Computed values

Crystal; Symmetry; Case; Theory; Result
Mg2Ni3In (11-20); P63/mmc, #194; thickness t = 7.6 Å; DFT (r2SCAN); "nearest-neighbor distance averaged over all atoms 2.482 angstrom; distance between the top and bottom atomic planes of the slab 6.943 angstrom; minimum interatomic distance 2.187 angstrom"
CsCl-type UAs (110); -; thickness t = 12.2 Å; DFT (PBEsol); "nearest-neighbor distance averaged over all atoms 2.940 angstrom; distance between the top and bottom atomic planes of the slab 9.981 angstrom; minimum interatomic distance 2.869 angstrom"
GaAl2B2N5; Imm2; (010) surface, 14.3 Å film; hybrid DFT (HSE06); "nearest-neighbor distance averaged over all atoms 1.669 angstrom; distance between the top and bottom atomic planes of the slab 12.47 angstrom; minimum interatomic distance 1.542 angstrom"
FeCo3Pt (010); P21/m, #11; thickness t = 5.4 Å; DFT (r2SCAN); "nearest-neighbor distance averaged over all atoms 2.432 angstrom; distance between the top and bottom atomic planes of the slab 3.746 angstrom; minimum interatomic distance 2.391 angstrom"
Au2Ag3Zn6; -; (001) slab, approximately 10 Å thick, indexed in the ordered unit cell, with Hg on the outermost Au sites; DFT (PBEsol); "nearest-neighbor distance averaged over all atoms 2.691 angstrom; separation of the outermost nuclei along the surface normal 9.521 angstrom; distance from a substituted site to the nearest host atom in the film 2.728 angstrom"
Mn4AuC2As (11-20); P-6m2, #187; thickness t = 7.4 Å; DFT (r2SCAN); "nearest-neighbor distance averaged over all atoms 2.111 angstrom; distance between the top and bottom atomic planes of the slab 7.000 angstrom; minimum interatomic distance 1.911 angstrom"
Y3Rh2Sn; -; (101) slab, approximately 10 Å thick, indexed in the ordered unit cell, with Pt on the outermost Rh sites; DFT (PBEsol); "nearest-neighbor distance averaged over all atoms 2.866 angstrom; separation of the outermost nuclei along the surface normal 8.353 angstrom; distance from a substituted site to the nearest host atom in the film 2.767 angstrom"
La2GaTe (11-20); R-3m, #166; thickness t = 4.3 Å; DFT (r2SCAN); "nearest-neighbor distance averaged over all atoms 2.966 angstrom; distance between the top and bottom atomic planes of the slab 2.592 angstrom; minimum interatomic distance 2.896 angstrom"
BeGeN2 (010); Pna21, #33; thickness t = 11.8 Å; hybrid DFT (HSE06); "nearest-neighbor distance averaged over all atoms 1.737 angstrom; distance between the top and bottom atomic planes of the slab 10.31 angstrom; minimum interatomic distance 1.588 angstrom"
Cu3Si (0001); P63/mmc, #194; thickness t = 10.2 Å; DFT (r2SCAN); "nearest-neighbor distance averaged over all atoms 2.524 angstrom; distance between the top and bottom atomic planes of the slab 8.344 angstrom; minimum interatomic distance 2.508 angstrom"
Pt3Sn2SeS9; Cm, #8; two-dimensional crystal, 2 ML; r²SCAN+D3(BJ); "nearest-neighbor distance averaged over all atoms 2.421 angstrom; separation of the outermost nuclei along the surface normal 8.646 angstrom; average interlayer distance d 5.613 angstrom"
Zr8C3N2 (110); C2/m, #12; thickness t = 11.1 Å; DFT (r2SCAN); "nearest-neighbor distance averaged over all atoms 2.221 angstrom; distance between the top and bottom atomic planes of the slab 9.673 angstrom; minimum interatomic distance 2.119 angstrom"
Ca4Au2Ge (0001); R-3m, #166; thickness t = 16.5 Å; DFT (r2SCAN); "nearest-neighbor distance averaged over all atoms 3.084 angstrom; distance between the top and bottom atomic planes of the slab 14.54 angstrom; minimum interatomic distance 3.072 angstrom"
Ti4C2SbP (11-20); P-6m2, #187; thickness t = 7.9 Å; DFT (r2SCAN); "nearest-neighbor distance averaged over all atoms 2.204 angstrom; distance between the top and bottom atomic planes of the slab 7.569 angstrom; minimum interatomic distance 1.998 angstrom"
SrAuCuGe2 (100); I-4m2, #119; thickness t = 4.3 Å; DFT (r2SCAN); "nearest-neighbor distance averaged over all atoms 2.603 angstrom; distance between the top and bottom atomic planes of the slab 2.575 angstrom; minimum interatomic distance 2.488 angstrom"
Sr2Au2Al (100); Fdd2, #43; thickness t = 10.8 Å; DFT (r2SCAN); "nearest-neighbor distance averaged over all atoms 2.814 angstrom; distance between the top and bottom atomic planes of the slab 10.20 angstrom; minimum interatomic distance 2.533 angstrom"
Ca4Ga2N (101); I41/amd, #141; thickness t = 9.3 Å; DFT (PBEsol); "nearest-neighbor distance averaged over all atoms 2.434 angstrom; distance between the top and bottom atomic planes of the slab 9.067 angstrom; minimum interatomic distance 2.278 angstrom"
KAuC2 (110); P4/mmm, #123; thickness t = 9.0 Å; hybrid DFT (HSE06); "nearest-neighbor distance averaged over all atoms 1.883 angstrom; distance between the top and bottom atomic planes of the slab 6.119 angstrom; minimum interatomic distance 1.235 angstrom"
YPt3As (100); I4mm, #107; thickness t = 6.0 Å; DFT (r2SCAN); "nearest-neighbor distance averaged over all atoms 2.511 angstrom; distance between the top and bottom atomic planes of the slab 6.064 angstrom; minimum interatomic distance 2.330 angstrom"
Hg2As3Br (010); C2/c, #15; thickness t = 9.3 Å; DFT (r2SCAN); "nearest-neighbor distance averaged over all atoms 2.616 angstrom; distance between the top and bottom atomic planes of the slab 8.677 angstrom; minimum interatomic distance 2.406 angstrom"
MnPd3Ga2 (110); P4/mmm, #123; thickness t = 4.4 Å; DFT (r2SCAN); "nearest-neighbor distance averaged over all atoms 2.631 angstrom; distance between the top and bottom atomic planes of the slab 2.489 angstrom; minimum interatomic distance 2.616 angstrom"
La2CuSi (11-20); R3m, #160; thickness t = 8.4 Å; DFT (r2SCAN); "nearest-neighbor distance averaged over all atoms 2.675 angstrom; distance between the top and bottom atomic planes of the slab 6.836 angstrom; minimum interatomic distance 2.409 angstrom"
MgCdS2 (010); Pna21, #33; thickness t = 4.1 Å; hybrid DFT (HSE06); "nearest-neighbor distance averaged over all atoms 2.391 angstrom; distance between the top and bottom atomic planes of the slab 2.419 angstrom; minimum interatomic distance 2.366 angstrom"
MgZn2O3 (100); Pmn21, #31; thickness t = 9.7 Å; hybrid DFT (HSE06); "nearest-neighbor distance averaged over all atoms 1.925 angstrom; distance between the top and bottom atomic planes of the slab 8.058 angstrom; minimum interatomic distance 1.849 angstrom"